Relaxed structures from a DFT study of B on Se's site in Zn4SeS3 (P-43m)

They can include metastable forms and reference structures, such as a clean host or a free molecule. Learned potentials proposed many of the starting structures, and made any amorphous part.

A periodic cell (BS18Se5Zn24, charge +2, atomic moments summing to 0.6 μB), relaxed in r2SCAN:
48
Lattice="-5.4591 -5.4591 5.4591 -5.4591 5.4591 5.4591 -5.4591 0 -10.9182" pbc="T T T"
Zn -6.98 1.171 -6.822
S -8.078 -2.704 -5.545
Se -5.379 0.019 -5.497
S -8.147 2.713 -5.496
Se -10.908 -0.018 -5.438
B -11.652 -4.652 -4.648
Zn -6.737 -1.382 -4.086
Zn -9.53 1.415 -4.065
Zn -9.041 -3.965 -3.988
S -11.226 -3.399 -3.394
S -8.119 0.029 -2.798
S -10.895 2.841 -2.845
S -13.606 0.001 -2.738
S -2.69 0.004 -2.655
Zn -12.201 1.445 -1.52
Zn -4.036 -1.4 -1.37
Zn -6.804 1.425 -1.389
Zn -9.493 4.033 -1.419
Zn -9.064 -1.068 -1.07
Se -10.88 0.027 -0.053
S -8.124 -2.788 0.027
Se -5.506 -0.06 0.017
S -8.157 2.743 -0.013
Zn -12.225 -1.43 1.337
Zn -1.363 -1.185 1.308
Zn -9.466 1.427 1.41
Zn -4.206 1.394 1.415
Zn -6.88 4.117 1.396
Zn -9.475 -4.078 1.458
Zn -6.818 -1.462 1.505
S -10.902 -2.736 2.698
S -13.539 -0.064 2.725
S -2.912 -0.057 2.745
S -8.171 0.003 2.738
S -10.874 2.737 2.725
S -5.501 -2.872 2.833
S -5.535 2.761 2.775
Zn -3.814 3.803 3.783
Zn -9.571 -1.357 4.004
Zn -4.157 -1.487 4.07
Zn -12.217 1.399 4.058
Zn -6.897 1.393 4.122
Zn -6.827 -4.184 4.277
S -8.367 -2.751 5.427
Se -10.884 0.015 5.487
S -8.142 2.787 5.509
Zn -7.012 -1.36 6.651
Zn -9.505 1.446 6.862

A periodic cell (BS18Se5Zn24, charge +4, atomic moments summing to 0.5 μB), relaxed in r2SCAN with forces of up to 0.12 eV/Å left:
48
Lattice="-5.4591 -5.4591 5.4591 -5.4591 5.4591 5.4591 -5.4591 0 -10.9182" pbc="T T T"
Zn -9.759 -1.756 -6.571
Zn -6.82 1.361 -6.633
S -8.082 -2.789 -5.493
Se -5.39 -0.062 -5.459
Se -10.839 0.034 -5.535
S -8.187 2.759 -5.449
Zn -12.25 -1.225 -4.115
Zn -9.489 1.389 -4.057
Zn -6.763 -1.427 -4.046
Zn -9.143 -3.96 -3.883
S -11.13 -3.112 -3.08
S -2.725 -0.075 -2.764
S -8.138 -0.015 -2.802
S -5.421 2.669 -2.787
S -10.863 2.778 -2.805
S -13.594 0.024 -2.739
Zn -12.181 1.393 -1.471
Zn -4.059 -1.433 -1.426
Zn -6.837 1.403 -1.439
Zn -9.474 4.04 -1.416
Zn -9.108 -1.124 -1.098
Se -5.492 -0.07 -0.059
S -8.154 2.707 -0.053
S -8.106 -2.812 0
Se -10.875 -0.016 -0.036
Zn -6.872 4.049 1.319
Zn -9.48 -4.097 1.366
Zn -6.809 -1.459 1.399
Zn -12.238 -1.427 1.358
B -1.468 1.302 1.396
Zn -9.464 1.419 1.357
Zn -4.35 1.377 1.372
S -2.574 0.223 2.54
S -5.405 -2.832 2.711
S -13.55 -0.078 2.734
S -8.111 -0.009 2.678
S -10.867 2.68 2.711
S -5.505 2.782 2.746
Zn -9.767 -1.134 3.705
Zn -7.017 -3.997 3.803
Zn -6.87 1.392 4.044
Zn -12.22 1.366 4.05
S -8.137 2.757 5.427
Se -10.845 -0.042 5.472
S -7.94 -3.041 5.677
Zn -9.428 1.378 6.781
Zn -6.935 3.962 6.922
Zn -9.243 -1.644 9.235

A periodic cell (BS36Se11Zn48, charge -3), relaxed in r2SCAN:
96
Lattice="5.4591 10.9182 5.4591 5.4591 5.4591 -10.9182 -5.4591 10.9182 -5.4591" pbc="T T T"
S -0.007 13.657 -13.649
Zn 1.405 14.989 -12.383
Zn 4.051 12.305 -12.324
S 2.733 8.194 -10.924
Se 5.451 10.909 -10.923
S 2.725 13.655 -10.926
Se 0.001 16.39 -10.94
S 2.735 19.124 -10.91
Zn 4.048 9.478 -9.516
Zn 1.397 12.319 -9.529
Zn -1.403 14.988 -9.542
Zn 4.059 14.969 -9.534
Zn 1.397 17.779 -9.536
Zn 4.07 20.459 -9.513
Zn 6.854 23.294 -9.52
S 2.721 5.466 -8.181
S 5.462 8.206 -8.182
S -2.725 10.925 -8.197
S 2.722 10.931 -8.184
S 8.191 10.923 -8.183
S 5.456 13.65 -8.19
S -0.001 13.657 -8.204
S 2.74 16.388 -8.193
S 5.463 19.114 -8.19
S 2.728 21.848 -8.18
Zn 4.051 6.876 -6.912
Zn 1.373 9.529 -6.861
Zn 6.839 9.51 -6.878
Zn -1.457 12.335 -6.866
Zn 4.063 12.318 -6.86
Zn 1.39 14.978 -6.88
Zn 6.915 14.978 -6.863
Zn 4.092 23.274 -6.87
Zn 4.081 17.785 -6.842
Zn 6.893 20.426 -6.834
Zn 1.406 20.451 -6.841
Se -0.012 5.464 -5.455
S -2.734 8.197 -5.465
S 2.71 8.198 -5.458
Se -0.024 10.932 -5.455
S -2.722 13.668 -5.456
S 2.729 13.66 -5.459
S 8.188 13.65 -5.451
Se 0.013 16.381 -5.464
Se 5.476 16.376 -5.457
S 2.739 19.114 -5.452
Se 5.463 21.839 -5.468
Se 5.455 10.923 -5.445
Zn -4.332 12.08 -4.332
Zn 9.775 15.248 -4.307
Zn 1.386 6.86 -4.06
Zn -1.467 9.53 -4.054
Zn 4.038 9.518 -4.07
Zn 1.382 12.32 -4.061
Zn 6.883 12.345 -4.081
Zn -1.419 14.971 -4.077
Zn 4.076 14.992 -4.052
Zn 6.907 17.791 -4.054
Zn 1.378 17.803 -4.036
Zn 4.058 20.476 -4.035
S -0.006 2.735 -2.726
S 2.733 5.473 -2.735
S -0.011 8.195 -2.733
S 5.459 8.201 -2.729
S 2.725 10.928 -2.72
S -2.733 10.953 -2.732
S 0.007 13.663 -2.723
S 5.464 13.653 -2.719
S 2.738 16.39 -2.73
S 0.009 19.109 -2.731
S 5.454 19.109 -2.732
Zn 1.4 4.021 -1.41
Zn 4.057 6.86 -1.396
Zn 1.383 9.51 -1.4
Zn -1.419 12.305 -1.417
Zn 4.075 12.324 -1.377
Zn 1.403 14.999 -1.39
Zn 6.881 15.018 -1.4
Zn -1.401 17.832 -1.401
Zn 4.048 17.816 -1.367
Zn 1.151 20.705 -1.142
S 2.726 8.191 -0.003
Se 0 10.93 0.001
Se 5.462 10.917 0.021
S 2.727 13.655 0.004
S 8.186 13.652 -0.006
Se -0.001 16.397 -0.001
B 0.003 21.827 0.003
Zn 1.397 6.844 1.397
Zn 1.425 12.29 1.425
Zn 6.865 12.334 1.448
Zn 4.084 14.966 1.433
Zn 4.056 9.518 1.456
S 2.735 10.929 2.734
S 2.722 16.381 2.721
Zn 4.331 12.068 4.332

A periodic cell (BS36Se11Zn48, charge -1, atomic moments summing to 1.2 μB), relaxed in r2SCAN:
96
Lattice="5.4591 10.9182 5.4591 5.4591 5.4591 -10.9182 -5.4591 10.9182 -5.4591" pbc="T T T"
S 2.718 10.937 -13.657
Zn 1.387 14.981 -12.373
Se -0.018 10.955 -10.933
S 2.72 13.655 -10.949
Se 0.007 16.387 -10.938
Se 5.458 16.393 -10.916
S 2.723 19.114 -10.925
Se 5.456 21.864 -10.914
Zn 4.083 9.477 -9.518
Zn 1.416 12.322 -9.531
Zn -1.396 14.987 -9.539
Zn 4.046 14.976 -9.54
Zn 1.398 17.782 -9.518
Zn 6.872 17.778 -9.497
Zn 4.056 20.454 -9.523
Zn 6.838 23.296 -9.51
S 5.508 8.101 -8.288
S 5.41 24.68 -8.287
S -0.02 8.226 -8.161
S 2.744 10.915 -8.206
S -2.719 10.954 -8.167
S 5.437 13.642 -8.203
S 0.035 13.681 -8.201
S 2.742 16.394 -8.188
S 8.178 16.373 -8.172
S 5.458 19.124 -8.186
S 2.736 21.86 -8.186
Zn 4.082 6.863 -6.915
Zn 1.413 9.544 -6.853
Zn 6.839 9.466 -6.927
Zn 4.058 12.312 -6.853
Zn -1.371 12.36 -6.88
Zn 6.838 14.97 -6.879
Zn 4.088 23.317 -6.911
Zn 1.403 15.017 -6.844
Zn 4.06 17.804 -6.842
Zn 1.404 20.462 -6.848
Zn 6.865 20.455 -6.848
Zn 9.531 17.511 -6.572
S 2.722 2.738 -5.459
S 2.743 8.182 -5.483
Se 0.007 10.941 -5.455
Se 5.481 10.904 -5.481
S -2.712 13.646 -5.474
S 2.733 13.663 -5.459
S 8.175 13.675 -5.473
Se 5.458 16.396 -5.452
S -2.712 8.22 -5.436
Se 0.012 16.418 -5.42
S 2.725 19.132 -5.441
S 8.163 19.11 -5.448
Zn 9.529 15.288 -4.356
Zn -4.071 12.046 -4.34
Zn 1.417 6.843 -4.082
Zn 4.062 9.52 -4.073
Zn 6.872 12.334 -4.075
Zn -1.411 14.975 -4.069
Zn -1.363 9.509 -4.036
Zn 1.412 12.327 -4.048
Zn 4.053 15.006 -4.048
Zn 6.832 17.822 -4.032
Zn 1.372 17.861 -3.984
Zn 4.051 20.474 -4.041
S -2.709 10.916 -2.75
S 8.166 16.398 -2.751
S 2.73 5.448 -2.725
S 0.042 8.178 -2.721
S 5.459 8.201 -2.724
S 2.743 10.92 -2.723
S 0.005 13.659 -2.725
S 5.451 13.651 -2.738
S -2.719 16.386 -2.725
S 2.721 16.403 -2.714
S 0.046 19.219 -2.614
Zn 1.381 4.023 -1.413
Zn -1.391 6.852 -1.412
Zn 4.053 6.855 -1.397
Zn 1.414 9.524 -1.378
Zn -1.416 12.319 -1.419
Zn 4.065 12.323 -1.38
Zn 1.402 14.994 -1.38
Zn 6.862 14.982 -1.419
Zn -1.389 17.83 -1.407
Zn 4.047 17.799 -1.371
Zn 1.396 20.751 -1.091
B -0.001 0.029 -0.002
Se 0.005 5.454 -0.002
S 2.75 8.196 0.02
Se 5.46 10.927 0.023
S 2.736 13.658 0.017
Se 5.447 16.361 0.008
Zn 1.406 6.855 1.4
Zn 6.841 12.343 1.44
Zn 4.083 9.514 1.456
Zn 4.084 14.941 1.465
S 5.411 13.567 2.82

A periodic cell (BS36Se11Zn48, charge +1, atomic moments summing to 1.2 μB), relaxed in r2SCAN:
96
Lattice="5.4591 10.9182 5.4591 5.4591 5.4591 -10.9182 -5.4591 10.9182 -5.4591" pbc="T T T"
Zn 4.043 12.271 -12.312
Zn 1.362 14.937 -12.346
Zn 4.049 23.273 -12.27
Se -0.04 16.364 -10.966
Se 5.433 10.858 -10.907
S 2.716 13.633 -10.941
Se 5.476 16.353 -10.886
S 2.716 19.036 -10.92
Se 5.417 21.812 -10.915
B 5.011 6.269 -10.096
Zn 3.89 9.469 -9.668
Zn 1.396 12.291 -9.554
Zn 6.801 12.307 -9.529
Zn -1.423 14.963 -9.536
Zn 4.029 14.964 -9.531
Zn 1.326 17.738 -9.511
Zn 6.872 17.746 -9.453
Zn 4.024 20.413 -9.503
Zn 6.772 23.23 -9.486
S 5.094 7.6 -8.76
S 5.378 24.648 -8.262
S 2.707 10.867 -8.217
S -2.769 10.954 -8.172
S 0.007 13.638 -8.23
S 5.435 13.639 -8.194
S 2.69 16.36 -8.208
S 5.39 19.068 -8.205
S 2.684 21.84 -8.213
S 8.122 21.835 -8.182
S 8.228 16.381 -8.089
Zn 3.881 6.698 -6.893
Zn 1.368 9.474 -6.887
Zn -1.337 12.32 -6.884
Zn 4.024 12.296 -6.912
Zn 1.382 14.958 -6.876
Zn 6.837 14.962 -6.855
Zn 4 17.754 -6.857
Zn 1.362 20.437 -6.868
Zn 6.729 20.456 -6.908
Zn 3.994 23.298 -6.911
Zn 7.165 9.778 -6.599
Zn 9.554 17.662 -6.553
S 2.72 8.157 -5.492
Se -0.008 10.878 -5.473
Se 5.428 10.912 -5.477
S -2.682 13.638 -5.504
S 2.694 13.601 -5.488
Se 5.375 16.328 -5.479
Se -0.016 16.359 -5.464
S 2.681 19.104 -5.459
S 7.961 19.097 -5.517
Se 5.377 21.883 -5.49
S 8.225 13.728 -5.434
Zn -3.795 12.052 -4.304
Zn 9.559 15.278 -4.156
Zn 1.393 6.814 -4.078
Zn 4.032 9.48 -4.064
Zn 1.386 12.275 -4.076
Zn 6.85 12.373 -4.072
Zn -1.371 14.936 -4.059
Zn 3.989 14.94 -4.073
Zn 1.371 17.753 -4.062
Zn 6.715 17.754 -4.062
Zn 4.018 20.454 -4.09
Zn -1.344 9.451 -4.048
S -2.7 16.398 -2.762
S 2.709 5.427 -2.725
S 0.012 8.128 -2.714
S 5.425 8.17 -2.728
S -2.674 10.842 -2.726
S 2.697 10.876 -2.739
S 0.002 13.611 -2.73
S 5.368 13.595 -2.743
S 7.955 16.296 -2.722
S 2.683 16.353 -2.719
S -0.028 19.126 -2.711
S 5.357 19.103 -2.719
Zn 1.606 20.237 -1.585
Zn 1.366 4.018 -1.425
Zn 4.026 6.838 -1.393
Zn 1.382 9.485 -1.388
Zn -1.362 12.272 -1.403
Zn 4.001 12.273 -1.388
Zn 1.374 14.944 -1.376
Zn 6.721 14.899 -1.367
Zn 4.027 17.718 -1.376
S 2.709 8.163 0.024
Se 5.419 10.894 0.007
S 2.697 13.616 0.026
S 8.121 13.637 0.016
S 2.689 19.092 0.038
Se 5.387 16.325 0.061
Zn 3.995 9.538 1.414
Zn 6.767 12.329 1.412
Zn 4 14.909 1.484
S 5.385 13.562 2.832

A periodic cell (BS36Se11Zn48, charge +3), relaxed in r2SCAN:
96
Lattice="5.4591 10.9182 5.4591 5.4591 5.4591 -10.9182 -5.4591 10.9182 -5.4591" pbc="T T T"
Zn 1.497 18.063 -14.867
B 0.468 15.037 -14.533
S 2.04 15.938 -14.151
S 2.74 21.849 -13.631
S 0.319 13.48 -13.527
Zn 4.051 23.247 -12.291
Zn 4.388 18.147 -11.965
Zn 1.449 14.853 -11.949
S 2.746 8.178 -10.9
Se 0.022 10.936 -10.935
Se 5.452 16.331 -10.916
Se -0.005 16.386 -10.895
S 2.686 19.132 -10.881
Se 5.441 21.801 -10.934
S 2.862 13.572 -10.783
Zn 4.054 9.564 -9.514
Zn 1.403 12.286 -9.457
Zn -1.394 14.977 -9.487
Zn 1.395 17.757 -9.458
Zn 4.055 20.453 -9.469
Zn 4.099 14.987 -9.4
S 5.422 8.207 -8.165
S 2.718 10.885 -8.153
S -0.01 13.63 -8.177
S 5.49 13.629 -8.15
S 2.717 16.367 -8.159
S 5.455 19.09 -8.193
S 2.707 21.856 -8.212
Zn 4.02 6.819 -6.874
Zn -1.367 12.284 -6.856
Zn 4.058 12.296 -6.852
Zn 4.037 17.782 -6.852
Zn 1.386 20.43 -6.881
Zn 6.842 20.419 -6.87
Zn 1.387 9.485 -6.836
Zn 6.855 9.569 -6.85
Zn 1.385 14.957 -6.842
Zn 6.83 14.985 -6.84
Zn 3.957 23.17 -6.812
S 2.742 2.751 -5.468
Se 0.04 5.439 -5.476
S 2.74 8.168 -5.462
S -2.709 13.648 -5.48
S 2.71 13.613 -5.472
S 8.216 13.708 -5.463
Se -0.023 16.378 -5.479
Se 5.434 16.379 -5.469
S 2.718 19.125 -5.468
Se -0.033 10.885 -5.419
Se 5.469 10.933 -5.449
Zn 9.489 15.217 -4.29
Zn -1.357 9.317 -4.208
Zn 1.413 6.853 -4.064
Zn 4.074 9.507 -4.077
Zn 1.422 12.278 -4.063
Zn 6.852 12.367 -4.073
Zn 4.046 14.943 -4.103
Zn 1.394 17.759 -4.109
Zn 6.81 17.774 -4.076
Zn 4.069 20.44 -4.102
Zn -1.398 15.027 -4.048
S 0.017 13.663 -2.76
S 2.721 16.352 -2.792
S 8.163 16.389 -2.774
S -0.042 19.098 -2.76
S 5.455 19.122 -2.755
S 0.063 2.707 -2.725
S -2.644 5.365 -2.711
S 2.728 5.463 -2.732
S -0.023 8.175 -2.731
S 5.452 8.186 -2.731
S 2.736 10.9 -2.745
S 5.444 13.653 -2.747
S 2.721 21.842 -2.729
Zn 1.636 20.149 -1.691
Zn 4.136 17.661 -1.517
Zn 1.414 4.1 -1.393
Zn -1.364 6.814 -1.394
Zn 4.044 6.875 -1.407
Zn 1.412 9.514 -1.438
Zn 4.051 12.314 -1.432
Zn 1.444 14.993 -1.418
Zn 6.858 14.959 -1.441
S 2.755 18.954 -0.112
Se 0.031 5.45 0.025
S 2.711 8.195 -0.009
Se 5.458 10.923 -0.034
S 2.73 13.632 -0.011
Zn 4.06 9.532 1.333
Zn 6.863 12.292 1.341
Zn 4.114 14.932 1.347
Zn 1.559 17.539 1.308
Zn 1.416 6.87 1.413
Zn 1.396 12.306 1.387
S 2.738 10.895 2.725
Zn 3.808 12.585 3.775

A periodic cell (BS36Se11Zn48, charge -2, atomic moments summing to 0.6 μB), relaxed in r2SCAN:
96
Lattice="5.4591 10.9182 5.4591 5.4591 5.4591 -10.9182 -5.4591 10.9182 -5.4591" pbc="T T T"
Zn 1.251 17.355 -15.121
Zn 4.056 12.297 -12.32
Zn 1.383 14.959 -12.344
Se 0.01 10.938 -10.945
Se 5.456 10.897 -10.919
S 2.728 13.644 -10.92
Se 0.004 16.397 -10.928
S 2.734 19.13 -10.912
Zn 4.074 9.445 -9.525
Zn 1.405 12.307 -9.518
Zn -1.395 14.991 -9.531
Zn 4.057 14.972 -9.534
Zn 1.403 17.793 -9.524
Zn 4.069 20.475 -9.514
S 5.499 8.144 -8.215
S -0.014 8.211 -8.187
S 2.733 10.899 -8.198
S -2.686 10.98 -8.231
S 5.448 13.642 -8.191
S 0.024 13.672 -8.194
S 2.744 16.396 -8.194
S 5.464 19.126 -8.19
S 2.731 21.866 -8.188
S 5.427 24.642 -8.235
S 2.686 5.522 -8.145
Zn 4.066 6.909 -6.868
Zn 1.384 9.532 -6.853
Zn 6.842 9.501 -6.895
Zn 4.048 12.305 -6.87
Zn -1.41 12.368 -6.853
Zn 1.406 15.009 -6.857
Zn 1.414 20.463 -6.853
Zn 4.097 23.298 -6.896
Zn 6.881 14.957 -6.848
Zn 4.077 17.797 -6.848
Zn 6.904 20.424 -6.838
S 2.733 2.752 -5.474
S -2.775 8.263 -5.49
Se -0.01 10.939 -5.454
Se 5.474 10.933 -5.463
S 2.735 13.663 -5.46
Se 5.47 16.388 -5.457
S 2.731 19.121 -5.45
S 8.227 19.069 -5.496
Se -0.026 5.478 -5.449
S 2.724 8.214 -5.436
S -2.755 13.602 -5.418
S 8.23 13.716 -5.432
Se -0.003 16.392 -5.444
Zn 9.659 15.429 -4.204
Zn 1.401 6.849 -4.054
Zn -1.425 9.5 -4.076
Zn 4.062 9.549 -4.054
Zn 1.397 12.331 -4.054
Zn 6.9 12.368 -4.096
Zn -1.436 14.961 -4.075
Zn 6.877 17.826 -4.073
Zn 4.065 20.472 -4.059
Zn 4.066 15.004 -4.046
Zn 1.366 17.825 -4.018
S 2.72 5.441 -2.723
S -0.002 8.182 -2.73
S 5.458 8.204 -2.723
S -2.69 10.889 -2.69
S 2.727 10.935 -2.714
S 0.006 13.669 -2.725
S 5.467 13.661 -2.729
S 2.733 16.406 -2.726
S 0.028 19.173 -2.691
Zn 1.395 3.986 -1.382
Zn 4.048 6.846 -1.408
Zn 1.383 9.513 -1.402
Zn -1.412 12.331 -1.411
Zn 4.073 12.336 -1.38
Zn 1.403 15.015 -1.392
Zn 6.858 15.012 -1.395
Zn 4.025 17.84 -1.363
Zn -1.394 17.851 -1.396
Zn 1.258 20.884 -1.258
B -0.001 0.008 -0.004
S 2.726 8.185 -0.011
Se -0.005 10.931 -0.003
Se 5.465 10.928 0.014
S 2.729 13.668 0.003
Se 0.002 16.417 0.002
Zn 1.396 6.847 1.395
Zn 4.072 9.499 1.424
Zn 1.41 12.323 1.408
Zn 6.849 12.369 1.419
Zn 4.083 14.962 1.445
Zn 1.394 17.857 1.395
S 2.736 5.479 2.736
S 2.69 10.887 2.691
S 2.719 16.396 2.717
S 5.425 13.609 2.769
Zn 4.206 11.906 4.207

A periodic cell (BS36Se11Zn48, atomic moments summing to 0.6 μB), relaxed in r2SCAN with forces of up to 0.13 eV/Å left:
96
Lattice="5.4591 10.9182 5.4591 5.4591 5.4591 -10.9182 -5.4591 10.9182 -5.4591" pbc="T T T"
Zn 1.349 14.967 -12.333
Zn 4.077 17.782 -12.295
S 2.713 13.662 -10.941
Se -0.011 16.388 -10.914
Se 5.467 16.38 -10.906
S 2.725 19.116 -10.92
Se 5.453 21.869 -10.921
Zn 4.04 9.54 -9.562
Zn 1.393 12.326 -9.538
Zn -1.418 14.972 -9.531
Zn 4.042 14.977 -9.531
Zn 1.398 17.787 -9.509
Zn 6.873 17.785 -9.496
Zn 4.062 20.467 -9.516
Zn 6.842 23.296 -9.526
S 5.41 24.678 -8.283
S 5.438 8.161 -8.23
S -2.713 10.922 -8.194
S 2.718 10.918 -8.206
S 8.186 10.93 -8.188
S 5.438 13.646 -8.199
S 0.015 13.675 -8.2
S 2.733 16.391 -8.188
S 8.189 16.371 -8.168
S 5.453 19.12 -8.192
S 2.733 21.86 -8.186
Zn 4.026 6.842 -6.853
Zn 1.388 9.52 -6.874
Zn 6.854 9.52 -6.869
Zn -1.369 12.303 -6.912
Zn 4.035 12.321 -6.87
Zn 1.398 15.008 -6.853
Zn 6.832 14.976 -6.871
Zn 6.853 20.459 -6.87
Zn 4.079 23.312 -6.91
Zn 4.055 17.801 -6.848
Zn 1.401 20.466 -6.848
Zn 9.508 17.596 -6.625
S -2.717 8.199 -5.471
S 2.723 8.201 -5.463
Se 0.014 10.938 -5.464
Se 5.468 10.937 -5.472
S -2.72 13.649 -5.495
S 2.723 13.663 -5.462
S 8.185 13.687 -5.47
Se 5.453 16.397 -5.451
S 2.716 19.12 -5.453
S 8.159 19.121 -5.452
Se 5.441 21.873 -5.489
Se 0.001 16.414 -5.445
Zn 9.508 15.258 -4.261
Zn 1.399 6.846 -4.072
Zn -1.368 9.485 -4.1
Zn 4.063 9.532 -4.065
Zn 6.875 12.345 -4.058
Zn -1.387 15.007 -4.055
Zn 4.049 14.995 -4.057
Zn 4.053 20.456 -4.073
Zn 1.409 12.331 -4.048
Zn 1.377 17.828 -4.013
Zn 6.831 17.811 -4.037
Zn -3.845 12.487 -3.9
S 2.719 5.452 -2.726
S 0.01 8.186 -2.732
S 5.457 8.205 -2.725
S -2.719 10.889 -2.742
S 2.73 10.922 -2.726
S 5.44 13.645 -2.738
S -0.004 13.66 -2.722
S 2.715 16.389 -2.728
S 8.156 16.396 -2.728
S 5.427 19.123 -2.721
S 0.026 19.176 -2.664
Zn 1.35 4.059 -1.423
Zn -1.42 6.865 -1.422
Zn 4.043 6.866 -1.409
Zn 1.398 9.518 -1.399
Zn 4.051 12.322 -1.383
Zn 1.401 14.999 -1.377
Zn 6.838 14.97 -1.41
Zn -1.395 17.823 -1.407
Zn 4.043 17.774 -1.389
Zn 1.379 20.671 -1.199
Se -0.006 5.483 -0.014
S 2.737 8.201 0.01
Se 5.465 10.941 0.022
S 2.731 13.661 0.018
S 8.172 13.653 -0.007
Se 5.445 16.36 0.011
Zn 1.402 6.87 1.399
Zn 4.082 9.517 1.429
Zn 6.853 12.339 1.444
Zn 4.077 14.947 1.453
S 2.714 16.397 2.71
S 5.41 13.574 2.822
B 5.291 10.662 5.2

A periodic cell (BS36Se11Zn48, charge +2, atomic moments summing to 0.6 μB), relaxed in r2SCAN:
96
Lattice="5.4591 10.9182 5.4591 5.4591 5.4591 -10.9182 -5.4591 10.9182 -5.4591" pbc="T T T"
Zn 4.029 12.33 -12.314
Zn 1.31 14.952 -12.342
Zn 4.079 23.307 -12.254
Zn 1.78 20.782 -11.979
Se 5.426 10.913 -10.907
Se -0.004 10.952 -10.944
S 2.692 13.669 -10.943
Se -0.017 16.404 -10.926
Se 5.48 16.365 -10.892
S 2.763 19.075 -10.887
Se 5.443 21.848 -10.891
B 4.185 6.757 -10.281
Zn 3.917 9.651 -9.557
Zn 1.388 12.353 -9.524
Zn 6.814 12.354 -9.52
Zn -1.419 14.99 -9.525
Zn 4.013 14.998 -9.54
Zn 1.353 17.788 -9.486
Zn 4.088 20.433 -9.467
Zn 6.753 23.29 -9.446
S 5.057 7.605 -8.812
S 5.342 24.782 -8.344
S -2.755 10.976 -8.167
S -0.002 13.678 -8.198
S 5.425 13.676 -8.204
S 2.705 16.392 -8.196
S 5.455 19.06 -8.166
S 8.144 21.844 -8.164
S 2.737 21.863 -8.196
S -0.137 8.248 -8.113
S 2.687 10.955 -8.141
Zn 4.089 23.34 -6.959
Zn -1.342 12.337 -6.866
Zn 4.051 12.368 -6.86
Zn 1.403 14.995 -6.856
Zn 6.825 14.983 -6.87
Zn 1.405 20.462 -6.867
Zn 6.789 20.452 -6.916
Zn 3.895 6.708 -6.832
Zn 1.366 9.509 -6.837
Zn 4.017 17.766 -6.833
S 2.725 8.193 -5.474
Se 5.451 10.954 -5.455
S 2.706 13.65 -5.454
S -2.7 13.683 -5.485
S 8.202 13.75 -5.452
Se 0.001 16.401 -5.464
Se 5.408 16.363 -5.451
S 2.712 19.128 -5.453
Se -0.056 5.441 -5.384
S -2.771 8.208 -5.388
Se 0 10.937 -5.443
S 2.74 24.535 -5.441
S 8.138 18.92 -5.241
Zn 9.309 15.502 -4.307
Zn 1.4 6.854 -4.056
Zn -1.351 9.52 -4.054
Zn 4.052 9.507 -4.063
Zn -1.344 14.999 -4.053
Zn 1.402 17.781 -4.059
Zn 4.026 20.489 -4.093
Zn 1.407 12.323 -4.043
Zn 6.877 12.392 -4.033
Zn 4.021 14.97 -4.045
Zn -3.737 12.446 -3.927
Zn 6.618 17.721 -3.873
S 2.711 5.454 -2.719
S -0.009 8.173 -2.723
S 5.445 8.212 -2.721
S -2.698 10.887 -2.696
S 2.709 10.894 -2.738
S 5.385 13.609 -2.719
S 0.006 13.66 -2.713
S 2.706 16.388 -2.708
S -0.01 19.144 -2.711
S 7.921 16.303 -2.585
Zn 1.651 20.219 -1.61
Zn 1.358 4.067 -1.412
Zn 4.042 6.863 -1.408
Zn 1.383 9.506 -1.407
Zn -1.332 12.307 -1.382
Zn 4.008 12.285 -1.387
Zn 1.392 14.992 -1.368
Zn 6.712 14.848 -1.279
Zn 4.009 17.742 -1.331
S 2.71 8.178 -0.002
Se 5.443 10.907 -0.01
S 2.707 13.64 0.013
Zn 4.033 9.52 1.363
Zn 1.425 12.306 1.421
Zn 6.828 12.323 1.359
Zn 4 14.947 1.443
S 2.771 5.522 2.711
S 5.451 13.615 2.744
S 2.766 10.9 2.751
Zn 4.326 12.04 4.033
